Calculations on Mn(Zn) in GaInZnO₄ (R3m) (ordered configuration, +1 charge state, 4 unpaired spins) with r2SCAN yield an on-site force constant of Mn along the softest direction of 13.7 eV/Å², an on-site force constant of Mn along the intermediate principal axis of 13.7 eV/Å² and an on-site force constant of Mn along the stiffest direction of 22.0 eV/Å².